Experiment gives W (Im-3m) a bulk modulus of 311 GPa (293 K). According to DFT-r2SCAN, W (space group Pm3̄n, No. 223) has an incompressibility of 314 GPa. At the DFT-PBEsol level, the 8-formula-unit anatase TiO₂ cell containing 4 La_Ti and 2 oxygen vacancies (V_O) (lowest arrangement found, stress-free) (remark: the same calculation in r2SCAN+rVV10 missed its lab check; the rutile cell is probably only metastable; the rutile cell is partly reconstructed; the anatase cell is probably only metastable; the anatase cell is partly reconstructed; these methods wrongly put other TiO2 phases below rutile) shows an energy with the rutile phase taken as zero of -245.4 meV per formula unit. At the r²SCAN+rVV10 level, the etch step (*O)(*Si)(*SiH)SiF + HF(g) → (*O)(*Si)SiF2 + *SiH2 (HF breaking the Si-Si dimer bond; O inserted in one of its back bonds) on (2×1)-reconstructed Si(100) carrying one H on every dimer atom (1.18 nm² cell) (remark: not checked against measurements) shows an E_ads of the reactant prior to reaction (more negative = stronger binding) of -0.37 eV and an E(product) − E(separated reactants) of -1.93 eV. According to DFT-PBEsol, TiO₂:Y (rutile, 2 Y_Ti + 1 V_O in 16 f.u.) (lowest arrangement found, stress-free, space group P1, the ideal rutile cell's axes a ≤ b) (remark: not checked against measurements; the rutile cell is partly reconstructed; the rutile cell can't hold a distortion that may lower it) has a lattice constant a of 4.643 Å, a b of 4.666 Å, a c-axis lattice constant of 3.035 Å, a cell volume divided by the number of formula units of 32.83 Å³ and a largest deviation of α, β or γ from 90° of 3.1 °. At the rev-vdW-DF2 level, one boron atom incorporated on the aluminum sublattice of Al₃Sc at 4.9 Å below the Al/Sc-terminated (111) face shows a height of B relative to the top atomic plane of the clean surface of -5.22 Å, a shift of B from its lattice site of 0.51 Å, a distance between B and the closest Al atom of 2.50 Å, a distance between B and the closest Sc atom of 2.64 Å, a partial charge on B from Bader analysis of -1.72 e and a largest atomic displacement in the host lattice of 0.28 Å. According to PBEsol + Boltzmann transport with a constant mean free path, Ir₃Sn₇ (space group Im3̄m, No. 229) (r2SCAN structure) (remark: the same calculation in r2SCAN missed its lab check) has an ordinary Hall coefficient for ωcτ ≪ 1 at 295 K (RH < 0 for electrons) of 70.7 ×10⁻¹⁰ m³/C. At the optB88-vdW//r²SCAN+rVV10 level, HfCl4 adsorbed on a full inhibitor layer of pivalic acid (bound by tBuCOOH → C5H9O2* + ½ H2; 3.8 per nm²) on bare Ru(0001) (1.57 nm² cell) (remark: not checked against measurements) shows a molecular adsorption energy (negative if bound) of -0.68 eV. At the DFT-r2SCAN level, a boron substitutional on silicon adjacent to hydrogen in an interstitial position in low quartz (SiO₂) (charge 0, C1 symmetry, local vibrational mode: the 4th highest of 7, a bend or wag of H across its bond to O, in a phonon gap) shows a kinetic energy distribution (KED) fraction for the H atom in the defect of 0.72, a kinetic energy fraction of the mode localized on a Si atom near the defect of 0.12, a normalized kinetic energy distribution (KED) weight in the mode for a neighboring O atom 0.97 Å away from the defect's H of 0.07 and a tilt of the defect H atom's oscillation direction away from the c-axis of 76 °. According to r²SCAN+rVV10, BuPO3H2 adsorbed on Si0.5Ge0.5(100)-(2×1), with one H on each dimer atom (coverage 0.41 per nm², reacted: split into C4H10PO3 (on Si) and H (on Ge), 1 O-H bond opened) (remark: not checked against measurements; one random arrangement of the alloy; other products may be lower) has a reactive chemisorption energy, gas-phase reference (negative = exothermic) of -1.17 eV. At the RPBE on r²SCAN+rVV10 geometries level, single Al atom on S-deficient freestanding monolayer 1T-PtS₂, one S atom removed from the top surface (remark: not checked against measurements; may not be converged; assumes that the spin changes freely) shows a top-to-bottom penetration barrier (Eb) from the as-landed adsorbed state of 2.00 eV and a through-sheet diffusion barrier from below, starting at the landing site of 0.69 eV. According to LAK with a full core hole on r²SCAN geometries, an O atom (neighbours Zn at 1.88 Å (which has 4 O), Zn at 1.94 Å (3 O), In at 2.11 Å (5 O), Zn at 2.41 Å (5 O); 3.21 Å from the defect) at an O vacancy (charge 0; the missing O was bonded to 1 Ga and 3 Zn; nearest metals Zn at 1.5 Å, Zn at 1.6 Å, Zn at 1.9 Å, Ga at 2.6 Å and Zn at 3.1 Å) in amorphous 1:3:6 indium-gallium-zinc oxide (1 eV broadening, energy scale calibrated to ZnO's measured peak) (remark: not checked against measurements; a learned potential made the glass; includes a lasting rearrangement of the glass) has an O K-edge XAS peak cross-section (1st of 4 peaks) of 0.77 Mb, an O K-edge XANES peak height (absolute cross section, 2nd of 4 peaks) of 0.85 Mb, an O K-edge NEXAFS cross section at the 3rd of 4 maxima of 0.57 Mb and a cross section at the 4th of 4 maxima in the O K-edge XANES of 0.36 Mb. At the transition-state theory on RPBE//r²SCAN+rVV10 level, the ligand transfer F* + AlCl(CH3)2 → Cl* + AlF(CH3)2, which hands Cl to a top Hf atom (originally bonded to 5 F and 1 O) on am-HfO₂ with 6.7 F per nm² of surface (1.19 nm² cell) (remark: r2SCAN+rVV10 missed its lab check on barriers; a higher saddle may lie on the way; a lower path may exist; one patch of a glass that a learned potential made; the barrier may be largely the molecule's release from another site; the products lie above the transition state; the surface is metastable, as it has a lower form) shows a log10 of the surface reaction rate constant in s⁻¹ at 150 °C, from the adsorbed state of 1.5, a log10 of the surface reaction rate constant in s⁻¹ at 250 °C, from the adsorbed state of 3.6 and a log10 of the surface reaction rate constant in s⁻¹ at 350 °C, from the adsorbed state of 5.0. At the PBE0-D3(BJ) level, the gas-phase reaction LaH3 + H2O → LaH2(OH) + H2 (remark: not checked against measurements) shows a ΔrH(298 K) of -178.3 kJ/mol and an entropy of reaction at 298 K and 1 bar of -9 J/(mol K). According to DFT-r2SCAN, an yttrium substitutional on zinc in wurtzite ZnO (charge +1) has a minimum principal value of the onsite force-constant tensor Φii of the yttrium atom of 15.4 eV/Å², an Y self-force constant in the principal direction of intermediate stiffness of 20.1 eV/Å² and an on-site IFC of Y (stiffest axis) of 20.1 eV/Å². According to DFT-r2SCAN, lanthanum diffusion by exchange with a vacancy in TiSi₂ (space group Fddd, No. 70) (on Si's site, paired with a vacancy of Si, axes a < b < c) has a Q_Bader(La), lowest-energy state of 0.73 e, a magnetic moment of the lanthanum atom in the minimum-energy configuration of 0.0 μB, a ground-state relaxation volume of 13.2 Å³, a minimum La-Ti distance in the ground state of 2.56 Å and a minimum La-Si distance in the ground state of 2.82 Å. According to RPBE//rev-vdW-DF2, the reaction Ni(acac)2* → Ni(CH3C(O)CC(CH3)O)(acac)* + H* on Al/Ni-terminated NiAl(110) precovered with 12.2 Al per nm² (1.64 nm² cell, acac: acetylacetonate) has an energy of the activated complex relative to the reactant in the gas phase of 1.43 eV.